Relaxed structures from a DFT study of Ti on Ga's site next to Zn on Ga's site in Ga2O3 (C2/m)

They can include metastable forms and reference structures, such as a clean host or a free molecule. Learned potentials proposed many of the starting structures, and made any amorphous part.

A periodic cell (Ga66O102TiZn, charge -1, net moment 1 μB), relaxed in DD-r2SCAN (26.5% exact exchange):
170
Lattice="-3.3153 -4.5262 -11.2031 -1.3831 -12.0698 5.6015 -10.7797 6.0349 -5.6015" pbc="T T T"
Ga -13.412 1.494 -15.153
Ga -13.401 -1.513 -15.144
O -12.94 -4.538 -13.389
O -12.903 -1.551 -13.396
O -12.896 1.433 -13.421
Ga -10.088 -3.024 -12.856
Ga -10.103 -0.007 -12.853
O -9.099 -4.53 -12.578
O -9.109 -1.511 -12.578
Ga -13.287 -6.039 -12.234
Ga -13.289 -3.031 -12.234
Ga -13.297 -0.035 -12.247
O -11.408 -6.039 -11.56
O -5.337 -4.523 -11.603
O -11.404 -3.038 -11.555
O -11.41 -0.023 -11.549
O -7.384 -6.051 -10.868
O -7.385 -3.004 -10.873
O -13.45 -7.54 -10.846
O -13.451 -4.538 -10.84
O -13.439 -1.552 -10.827
Ga -11.591 -10.562 -10.158
Ga -11.578 -7.542 -10.156
Ga -5.514 -6.025 -10.152
Ga -11.565 -4.528 -10.166
Ga -5.505 -3.031 -10.159
Ga -11.574 -1.519 -10.158
Ga -11.588 1.496 -10.153
O -3.609 -6.05 -9.858
O -9.682 -7.544 -9.836
O -9.668 -4.529 -9.841
O -9.677 -1.518 -9.836
O -9.691 1.503 -9.829
Ga -8.703 -9.055 -9.552
Ga -8.685 -6.038 -9.553
Ga -8.68 -3.023 -9.552
Ga -8.703 -0.005 -9.551
O -5.887 -4.524 -9.097
O -11.915 -12.077 -9.02
O -11.922 -9.052 -9.006
O -5.857 -7.55 -9.01
O -11.901 -6.029 -9.013
O -11.905 -3.028 -9.005
O -5.862 -1.498 -9.028
O -11.91 -0.014 -9
O -11.935 3.018 -9.01
O -8.255 -12.074 -7.795
O -8.262 -9.059 -7.789
O -8.254 -6.04 -7.787
O -8.253 -3.012 -7.785
O -8.256 0.002 -7.787
Ga -5.393 -13.579 -7.251
Ga -5.395 -10.564 -7.251
Zn -5.43 -4.546 -7.256
Ga -5.42 -1.495 -7.262
Ga -11.468 -9.054 -7.243
Ga -5.378 -7.536 -7.245
Ga -11.462 -6.03 -7.248
Ga -11.459 -3.02 -7.243
Ga -11.472 0.002 -7.239
Ga -11.48 3.022 -7.248
O -4.406 -12.072 -6.968
O -10.495 -10.571 -6.966
O -4.403 -9.068 -6.968
O -10.488 -7.545 -6.965
O -10.472 -4.525 -6.955
O -4.4 -2.942 -6.957
O -10.488 -1.504 -6.954
O -10.491 1.514 -6.961
O -10.485 4.526 -6.972
O -4.355 -6.1 -6.942
Ga -8.596 -13.585 -6.644
Ga -8.6 -10.566 -6.639
Ga -8.592 -7.544 -6.635
Ga -8.57 -4.527 -6.63
Ti -2.554 -3.018 -6.646
Ga -8.596 -1.51 -6.629
Ga -8.596 1.511 -6.637
O -6.72 -13.578 -5.965
O -6.726 -10.565 -5.965
O -6.725 -7.557 -5.961
O -12.784 -6.01 -5.958
O -6.732 -1.492 -5.957
O -6.722 1.516 -5.966
O -12.77 -9.05 -5.933
O -6.785 -4.527 -5.871
O -8.766 -12.067 -5.249
O -8.77 -9.061 -5.244
O -8.783 -6.063 -5.237
O -2.663 -4.598 -5.216
O -8.78 -2.986 -5.234
O -2.663 -1.425 -5.223
O -8.765 0.012 -5.238
O -8.761 3.018 -5.241
Ga -6.891 -12.067 -4.571
Ga -6.89 -9.042 -4.572
Ga -12.967 -7.533 -4.557
Ga -6.9 -6.015 -4.565
Ga -6.892 -3.042 -4.564
Ga -6.888 -0.009 -4.567
Ga -6.887 3.012 -4.568
O -4.997 -12.061 -4.253
O -4.98 -15.083 -4.23
O -4.995 -9.051 -4.241
O -11.077 -7.544 -4.225
O -5.006 -6.043 -4.211
O -11.07 -4.519 -4.228
O -4.984 -3.021 -4.234
O -11.08 -1.501 -4.226
O -4.995 0.003 -4.248
O -11.076 1.507 -4.233
Ga -4.003 -13.565 -3.959
Ga -4.007 -10.558 -3.955
Ga -10.093 -9.054 -3.951
Ga -4.006 -7.543 -3.96
Ga -4.01 -4.539 -3.96
Ga -4.007 -1.505 -3.962
Ga -10.093 -6.034 -3.945
Ga -10.09 -3.009 -3.943
Ga -10.088 0.003 -3.945
O -7.236 -10.552 -3.421
O -7.238 -7.539 -3.415
O -7.259 -4.527 -3.372
O -7.221 -1.518 -3.414
O -7.22 1.502 -3.417
O -3.501 -13.497 -2.223
O -3.551 -10.535 -2.196
O -9.636 -9.052 -2.189
O -3.552 -7.537 -2.193
O -9.639 -6.034 -2.184
O -3.555 -4.527 -2.191
O -9.633 -3.017 -2.183
O -3.554 -1.511 -2.201
O -3.556 1.511 -2.207
Ga -6.78 -10.55 -1.659
Ga -6.781 -7.537 -1.656
Ga -6.769 -1.513 -1.653
Ga -6.775 -4.527 -1.631
O -5.798 -12.054 -1.381
O -5.793 -9.043 -1.371
O -11.865 -4.52 -1.359
O -5.788 -3.021 -1.358
O -5.791 -6.037 -1.349
Ga -3.884 0 -1.05
Ga -3.894 -12.045 -1.045
Ga -3.895 -9.039 -1.041
Ga -9.978 -7.543 -1.034
Ga -3.895 -6.03 -1.041
Ga -9.973 -4.526 -1.032
Ga -3.893 -3.014 -1.043
O -2.015 -9.043 -0.358
O -8.105 -7.542 -0.362
O -2.023 -6.033 -0.354
O -2.025 -3.022 -0.358
O -8.104 -4.527 -0.343
O -4.059 -10.54 0.35
O -4.062 -7.542 0.358
O -10.145 -6.036 0.358
O -4.064 -4.533 0.359
Ga -2.182 -10.554 1.03
Ga -2.19 -7.539 1.039
Ga -2.193 -4.52 1.045
O -6.374 -9.052 1.351
O -6.377 -6.035 1.366
Ga -5.39 -10.561 1.635
Ga -5.393 -7.544 1.647
O -2.512 -12.054 2.187
O -2.529 -9.049 2.189
O -2.539 -6.035 2.191
Ga -2.066 -12.065 3.946

A periodic cell (Ga66O102TiZn, charge +1, net moment 1 μB), relaxed in r2SCAN:
170
Lattice="-3.3555 -4.5596 -11.2827 -1.3864 -12.1589 5.6413 -10.8701 6.0794 -5.6413" pbc="T T T"
Ga -13.522 1.518 -15.259
O -13.066 -4.557 -13.485
O -13.066 -1.514 -13.489
O -13.056 1.523 -13.485
Ga -10.203 -3.021 -12.931
Ga -10.18 0.004 -12.944
O -9.192 -1.518 -12.644
O -9.223 -4.556 -12.512
Ga -13.424 -6.082 -12.337
Ga -13.424 -3.03 -12.339
Ga -13.405 0.007 -12.328
O -11.542 -6.067 -11.64
O -5.352 -4.534 -11.646
O -11.545 -3.027 -11.644
O -11.516 0.004 -11.64
O -7.372 -6.077 -11.005
O -13.574 -7.594 -10.925
O -13.606 -4.553 -10.927
O -7.429 -3.037 -10.924
O -13.579 -1.516 -10.921
Ga -11.757 -4.555 -10.265
Ga -11.695 -10.646 -10.235
Ga -11.688 -7.611 -10.236
Ga -5.555 -6.084 -10.245
Ga -5.54 -3.044 -10.234
Ga -11.687 -1.509 -10.239
Ga -11.691 1.523 -10.23
O -9.795 -4.494 -10.025
O -9.835 -7.645 -9.902
O -3.65 -6.079 -9.907
O -9.773 -1.506 -9.903
O -9.777 1.53 -9.912
Ga -8.817 -9.118 -9.689
Zn -8.748 -6.097 -9.69
Ga -8.742 -2.996 -9.622
Ga -8.789 0.016 -9.608
O -12.041 -12.164 -9.071
O -12.077 -9.131 -9.073
O -5.92 -7.598 -9.075
O -12.033 -6.064 -9.087
O -5.915 -4.563 -9.079
O -12.02 -3.044 -9.082
O -5.92 -1.527 -9.075
O -12.036 0.001 -9.075
O -12.038 3.043 -9.076
O -8.349 -9.089 -7.864
O -8.32 -12.16 -7.84
O -8.341 -6.105 -7.791
O -8.324 -3.049 -7.847
O -8.304 0.001 -7.84
Ga -5.446 -13.679 -7.305
Ga -5.451 -10.639 -7.308
Ga -11.605 -9.134 -7.312
Ga -5.416 -7.593 -7.313
Ga -11.597 -6.066 -7.315
Ga -5.442 -4.555 -7.307
Ga -11.57 -3.035 -7.301
Ga -5.447 -1.52 -7.303
Ga -11.57 0 -7.301
Ga -11.556 3.034 -7.306
O -10.555 -4.565 -7.076
O -4.459 -12.157 -7.016
O -10.572 -10.627 -7.021
O -4.457 -9.122 -7.013
O -10.585 -7.599 -7.017
O -4.448 -6.071 -7.008
O -4.452 -3.037 -7.017
O -10.574 -1.521 -7.016
O -10.565 1.513 -7.021
O -10.564 4.554 -7.024
Ti -8.665 -7.582 -6.783
Ga -8.665 -13.688 -6.688
Ga -8.679 -10.67 -6.658
Ga -2.543 -3.036 -6.692
Ga -8.669 -1.508 -6.682
Ga -8.663 1.523 -6.683
Ga -8.669 -4.528 -6.642
O -6.78 -13.675 -6.001
O -6.797 -10.624 -6.009
O -12.91 -9.114 -5.996
O -6.785 -7.604 -6.021
O -12.904 -6.076 -6.004
O -6.788 -4.567 -6.002
O -6.783 -1.526 -5.993
O -6.778 1.517 -5.988
O -8.838 -12.158 -5.274
O -8.838 -9.108 -5.284
O -8.838 -6.088 -5.268
O -2.704 -4.556 -5.283
O -8.835 -3.035 -5.275
O -2.704 -1.514 -5.292
O -8.833 -0.004 -5.274
O -8.829 3.033 -5.277
Ga -6.95 -12.168 -4.587
Ga -6.95 -9.125 -4.582
Ga -13.077 -7.598 -4.589
Ga -6.943 -6.069 -4.574
Ga -6.939 -3.031 -4.581
Ga -6.95 0.003 -4.593
Ga -6.941 3.039 -4.589
O -5.026 -15.196 -4.263
O -5.045 -12.163 -4.266
O -5.046 -9.113 -4.27
O -11.164 -7.598 -4.28
O -5.039 -6.078 -4.268
O -11.155 -4.557 -4.298
O -5.036 -3.043 -4.276
O -11.169 -1.518 -4.265
O -11.165 1.521 -4.261
O -5.048 -0.001 -4.24
Ga -4.036 -13.677 -3.979
Ga -4.068 -10.637 -3.975
Ga -10.172 -9.112 -3.97
Ga -4.046 -7.597 -3.98
Ga -10.18 -6.079 -3.966
Ga -4.039 -4.56 -3.98
Ga -10.179 -3.035 -3.971
Ga -4.045 -1.522 -4.001
Ga -10.176 0.002 -3.976
Ga -10.172 3.041 -3.982
O -7.299 -10.644 -3.435
O -7.294 -7.597 -3.44
O -7.299 -4.551 -3.432
O -7.282 -1.508 -3.416
O -7.286 1.513 -3.419
O -3.568 -13.672 -2.207
O -3.575 -10.638 -2.209
O -9.69 -9.12 -2.204
O -3.571 -7.602 -2.209
O -9.701 -6.081 -2.204
O -3.573 -4.557 -2.209
O -9.696 -3.037 -2.207
O -3.573 -1.511 -2.237
O -3.6 1.504 -2.2
Ga -6.834 -10.639 -1.658
Ga -6.829 -7.599 -1.66
Ga -6.827 -4.56 -1.657
Ga -6.845 -1.537 -1.64
O -5.843 -12.159 -1.365
O -5.838 -9.121 -1.378
O -5.834 -6.08 -1.373
O -11.949 -4.549 -1.388
O -5.832 -3.039 -1.373
Ga -3.92 -6.077 -1.054
Ga -3.907 -3.028 -1.056
Ga -3.931 -12.157 -1.049
Ga -3.928 -9.118 -1.048
Ga -10.047 -7.601 -1.042
Ga -10.048 -4.56 -1.046
Ga -3.872 -0.019 -1.037
O -2.034 -9.126 -0.363
O -8.163 -7.604 -0.355
O -2.036 -6.086 -0.358
O -8.173 -4.574 -0.364
O -2.013 -3.062 -0.364
O -4.087 -4.563 0.35
O -4.093 -10.643 0.357
O -4.091 -7.604 0.356
O -10.223 -6.087 0.357
Ga -2.205 -10.636 1.046
Ga -2.208 -7.595 1.047
Ga -2.202 -4.557 1.042
O -6.419 -9.124 1.381
O -6.429 -6.097 1.387
Ga -5.428 -10.643 1.66
Ga -5.422 -7.607 1.664
O -2.543 -12.154 2.203
O -2.56 -9.12 2.204
O -2.569 -6.074 2.205
Ga -2.058 -12.157 3.973

A periodic cell (Ga66O102TiZn), relaxed in r2SCAN:
170
Lattice="-3.3555 -4.5596 -11.2827 -1.3864 -12.1589 5.6413 -10.8701 6.0794 -5.6413" pbc="T T T"
Ga -13.514 1.519 -15.257
O -13.056 -4.562 -13.486
O -13.055 -1.519 -13.485
O -13.04 1.526 -13.484
Ga -10.185 0.002 -12.953
Ga -10.185 -3.041 -12.945
O -9.197 -1.522 -12.662
O -9.199 -4.566 -12.65
Ga -13.424 -6.078 -12.332
Ga -13.406 -3.041 -12.329
Ga -13.394 0.004 -12.327
O -11.529 -6.08 -11.642
O -5.389 -4.573 -11.636
O -11.522 -3.046 -11.639
O -11.519 -0.004 -11.635
O -13.589 -7.597 -10.928
O -7.446 -6.089 -10.925
O -13.582 -4.563 -10.923
O -7.448 -3.067 -10.92
O -13.575 -1.52 -10.925
Ga -11.707 -7.595 -10.253
Ga -11.688 -10.646 -10.238
Ga -5.546 -6.077 -10.242
Ga -11.696 -4.556 -10.239
Ga -5.558 -3.041 -10.233
Ga -11.688 -1.52 -10.233
Ga -11.675 1.518 -10.234
O -9.796 -7.59 -9.926
O -3.638 -6.079 -9.903
O -9.784 -4.558 -9.897
O -9.788 -1.527 -9.896
O -9.759 1.521 -9.916
Ga -8.807 -9.118 -9.703
Ga -8.795 -6.075 -9.653
Ga -8.781 -3.038 -9.62
Ga -8.776 -0.011 -9.623
O -12.051 -12.166 -9.088
O -12.05 -9.109 -9.097
O -5.898 -7.592 -9.08
O -12.042 -6.081 -9.08
O -5.916 -4.569 -9.073
O -12.048 -3.042 -9.077
O -5.895 -1.533 -9.065
O -12.035 0.003 -9.075
O -12.032 3.037 -9.075
O -8.241 -12.26 -7.89
O -8.302 -8.974 -7.928
O -8.364 -6.096 -7.844
O -8.324 -3.044 -7.841
O -8.324 -0.002 -7.842
Ga -5.454 -13.679 -7.305
Ga -5.459 -10.638 -7.286
Ga -11.619 -9.139 -7.319
Ga -5.402 -7.593 -7.315
Ga -11.601 -6.068 -7.308
Ga -5.439 -4.556 -7.305
Ga -11.577 -3.038 -7.306
Ga -5.441 -1.52 -7.297
Ga -11.569 0 -7.302
Ga -11.565 3.04 -7.302
O -4.458 -12.159 -7.022
O -10.623 -10.626 -7.05
O -4.442 -9.122 -7.019
O -10.589 -7.605 -7.024
O -4.433 -6.067 -7.016
O -10.584 -4.565 -7.022
O -4.448 -3.041 -7.005
O -10.582 -1.523 -7.012
O -10.576 1.52 -7.016
O -10.575 4.562 -7.019
Ga -8.663 -13.681 -6.689
Zn -8.674 -10.704 -6.71
Ti -8.671 -7.65 -6.741
Ga -8.683 -4.533 -6.659
Ga -2.543 -3.037 -6.682
Ga -8.671 -1.514 -6.688
Ga -8.668 1.52 -6.691
O -6.764 -13.706 -5.987
O -6.747 -10.611 -5.954
O -12.917 -9.104 -5.991
O -6.769 -7.573 -6.032
O -12.913 -6.08 -5.997
O -6.785 -4.564 -6.009
O -6.781 -1.525 -5.996
O -6.785 1.516 -5.999
O -8.836 -6.057 -5.286
O -2.698 -4.556 -5.282
O -8.84 -3.035 -5.277
O -2.712 -1.515 -5.278
O -8.837 -0.003 -5.28
O -8.833 3.039 -5.288
O -8.821 -12.256 -5.243
O -8.828 -8.977 -5.247
Ga -6.963 -12.16 -4.598
Ga -6.941 -9.138 -4.586
Ga -13.083 -7.597 -4.585
Ga -6.938 -6.07 -4.593
Ga -6.945 -3.032 -4.594
Ga -6.951 0.001 -4.592
Ga -6.947 3.034 -4.596
O -5.031 -15.209 -4.258
O -5.045 -12.16 -4.254
O -5.031 -9.114 -4.259
O -11.173 -7.588 -4.273
O -5.029 -6.074 -4.274
O -11.163 -4.559 -4.275
O -5.036 -3.041 -4.265
O -11.168 -1.514 -4.266
O -5.043 -0.001 -4.263
O -11.157 1.524 -4.265
Ga -4.054 -13.68 -3.975
Ga -4.05 -10.642 -3.978
Ga -10.176 -9.107 -3.974
Ga -4.04 -7.597 -3.98
Ga -10.172 -6.075 -3.978
Ga -4.035 -4.557 -3.985
Ga -10.182 -3.035 -3.974
Ga -4.049 -1.517 -3.977
Ga -10.17 0.001 -3.975
Ga -10.159 3.04 -3.977
O -7.325 -10.639 -3.424
O -7.264 -7.59 -3.445
O -7.296 -4.554 -3.442
O -7.302 -1.521 -3.435
O -7.306 1.516 -3.434
O -3.575 -13.677 -2.202
O -3.572 -10.642 -2.205
O -9.704 -9.115 -2.204
O -3.568 -7.598 -2.21
O -9.697 -6.079 -2.21
O -3.567 -4.561 -2.213
O -9.704 -3.039 -2.205
O -3.574 -1.523 -2.206
O -3.578 1.498 -2.202
Ga -6.835 -10.637 -1.659
Ga -6.82 -7.596 -1.665
Ga -6.831 -4.558 -1.67
Ga -6.836 -1.522 -1.663
O -5.841 -12.155 -1.367
O -5.834 -9.119 -1.383
O -5.832 -6.072 -1.371
O -11.964 -4.56 -1.381
O -5.836 -3.04 -1.376
Ga -3.917 -6.083 -1.056
Ga -10.059 -4.561 -1.05
Ga -3.918 -3.042 -1.061
Ga -3.935 -12.156 -1.044
Ga -3.924 -9.119 -1.048
Ga -10.051 -7.598 -1.048
Ga -3.928 -0.003 -1.044
O -2.039 -9.121 -0.361
O -8.161 -7.595 -0.366
O -2.034 -6.075 -0.355
O -8.165 -4.56 -0.364
O -2.032 -3.04 -0.36
O -4.091 -7.597 0.348
O -4.084 -4.555 0.338
O -4.095 -10.639 0.361
O -10.218 -6.079 0.353
Ga -2.206 -10.637 1.048
Ga -2.194 -4.557 1.049
Ga -2.211 -7.593 1.056
O -6.43 -9.132 1.352
O -6.417 -6.092 1.388
Ga -5.432 -10.641 1.669
Ga -5.418 -7.625 1.667
O -2.559 -12.156 2.208
O -2.537 -9.123 2.199
O -2.562 -6.066 2.213
Ga -2.088 -12.158 3.981

A periodic cell (Ga66O102TiZn, charge -1, net moment 1 μB), relaxed in r2SCAN:
170
Lattice="-3.3555 -4.5596 -11.2827 -1.3864 -12.1589 5.6413 -10.8701 6.0794 -5.6413" pbc="T T T"
Ga -13.534 1.506 -15.257
Ga -13.524 -1.524 -15.249
O -13.048 -4.572 -13.484
O -13.012 -1.563 -13.49
O -13.016 1.451 -13.508
Ga -10.183 -3.046 -12.949
Ga -10.197 -0.007 -12.946
O -9.186 -4.564 -12.669
O -9.195 -1.523 -12.669
Ga -13.406 -6.084 -12.322
Ga -13.408 -3.055 -12.322
Ga -13.42 -0.039 -12.332
O -5.392 -4.557 -11.682
O -11.511 -6.084 -11.64
O -11.507 -3.06 -11.635
O -11.512 -0.021 -11.629
O -7.457 -3.028 -10.951
O -13.569 -7.596 -10.924
O -7.455 -6.094 -10.947
O -13.57 -4.571 -10.919
O -13.558 -1.563 -10.906
Ga -11.692 -10.64 -10.23
Ga -11.679 -7.599 -10.228
Ga -5.568 -6.068 -10.223
Ga -11.668 -4.562 -10.236
Ga -5.56 -3.054 -10.232
Ga -11.676 -1.53 -10.229
Ga -11.693 1.509 -10.229
O -9.769 -7.6 -9.904
O -3.648 -6.093 -9.924
O -9.757 -4.563 -9.908
O -9.765 -1.529 -9.903
O -9.78 1.515 -9.898
Ga -8.781 -9.121 -9.618
Ga -8.764 -6.082 -9.618
Ga -8.76 -3.046 -9.617
Ga -8.784 -0.004 -9.617
O -5.948 -4.557 -9.157
O -12.03 -12.165 -9.083
O -12.036 -9.118 -9.07
O -5.923 -7.605 -9.075
O -12.016 -6.075 -9.077
O -12.019 -3.05 -9.07
O -5.924 -1.512 -9.091
O -12.025 -0.012 -9.067
O -12.049 3.041 -9.077
O -8.32 -12.163 -7.849
O -8.325 -9.126 -7.844
O -8.318 -6.084 -7.842
O -8.316 -3.034 -7.839
O -8.32 0.002 -7.842
Ga -5.444 -13.68 -7.304
Ga -5.446 -10.642 -7.305
Ga -11.567 -9.121 -7.295
Ga -5.429 -7.59 -7.299
Ga -11.558 -6.074 -7.301
Zn -5.482 -4.58 -7.31
Ga -11.556 -3.042 -7.297
Ga -5.472 -1.506 -7.315
Ga -11.57 0.002 -7.295
Ga -11.579 3.044 -7.304
O -4.449 -12.161 -7.018
O -10.585 -10.648 -7.017
O -4.446 -9.135 -7.02
O -10.577 -7.601 -7.016
O -4.403 -6.141 -6.995
O -10.561 -4.557 -7.007
O -4.438 -2.967 -7.007
O -10.579 -1.515 -7.006
O -10.581 1.526 -7.014
O -10.576 4.559 -7.024
Ga -8.671 -13.685 -6.691
Ga -8.675 -10.644 -6.687
Ga -8.666 -7.6 -6.684
Ga -8.644 -4.56 -6.677
Ti -2.588 -3.041 -6.704
Ga -8.672 -1.521 -6.678
Ga -8.671 1.522 -6.685
O -6.779 -13.679 -6.004
O -6.784 -10.643 -6.005
O -12.883 -9.115 -5.977
O -6.784 -7.612 -6.001
O -12.889 -6.056 -5.998
O -6.789 -1.506 -5.997
O -6.782 1.526 -6.005
O -6.839 -4.559 -5.915
O -8.841 -12.157 -5.287
O -8.844 -9.128 -5.284
O -8.857 -6.106 -5.277
O -2.693 -4.628 -5.262
O -8.854 -3.01 -5.274
O -2.691 -1.439 -5.269
O -8.839 0.011 -5.278
O -8.836 3.04 -5.28
Ga -6.949 -12.157 -4.601
Ga -6.949 -9.109 -4.603
Ga -13.074 -7.59 -4.593
Ga -6.957 -6.06 -4.597
Ga -6.951 -3.064 -4.594
Ga -6.946 -0.009 -4.598
Ga -6.946 3.035 -4.598
O -5.023 -15.195 -4.257
O -5.039 -12.152 -4.278
O -5.039 -9.118 -4.269
O -11.169 -7.6 -4.254
O -11.16 -4.553 -4.255
O -5.028 -3.043 -4.264
O -11.17 -1.513 -4.254
O -5.037 0.002 -4.277
O -11.167 1.518 -4.262
O -5.049 -6.086 -4.24
Ga -4.037 -13.667 -3.982
Ga -4.044 -10.635 -3.981
Ga -10.176 -9.121 -3.977
Ga -4.043 -7.599 -3.985
Ga -10.176 -6.079 -3.972
Ga -4.044 -4.571 -3.989
Ga -10.172 -3.032 -3.968
Ga -4.04 -1.517 -3.99
Ga -10.171 0.003 -3.971
O -7.305 -10.631 -3.445
O -7.307 -7.594 -3.439
O -7.327 -4.56 -3.397
O -7.291 -1.529 -3.438
O -7.289 1.513 -3.441
O -3.53 -13.604 -2.23
O -3.572 -10.613 -2.21
O -9.704 -9.119 -2.204
O -3.573 -7.592 -2.208
O -9.708 -6.079 -2.199
O -3.576 -4.56 -2.208
O -9.701 -3.04 -2.197
O -3.574 -1.522 -2.218
O -3.576 1.523 -2.222
Ga -6.835 -10.628 -1.672
Ga -6.836 -7.593 -1.67
Ga -6.824 -1.524 -1.666
Ga -6.829 -4.561 -1.645
O -5.845 -12.143 -1.392
O -5.84 -9.11 -1.382
O -5.838 -6.081 -1.361
O -11.959 -4.554 -1.371
O -5.834 -3.043 -1.37
Ga -3.926 -6.073 -1.05
Ga -3.924 -3.037 -1.053
Ga -3.916 -0.001 -1.06
Ga -3.927 -12.131 -1.05
Ga -3.927 -9.105 -1.05
Ga -10.057 -7.6 -1.043
Ga -10.052 -4.56 -1.04
O -2.03 -9.109 -0.358
O -8.168 -7.597 -0.361
O -2.038 -6.077 -0.355
O -2.04 -3.043 -0.359
O -8.165 -4.561 -0.343
O -4.091 -10.616 0.351
O -4.093 -7.597 0.358
O -10.223 -6.08 0.36
O -4.095 -4.565 0.358
Ga -2.196 -10.632 1.04
Ga -2.205 -7.595 1.048
Ga -2.208 -4.553 1.052
O -6.422 -9.118 1.364
O -6.424 -6.08 1.378
Ga -5.43 -10.639 1.65
Ga -5.432 -7.6 1.661
O -2.54 -12.145 2.201
O -2.554 -9.116 2.205
O -2.565 -6.08 2.206
Ga -2.078 -12.155 3.971
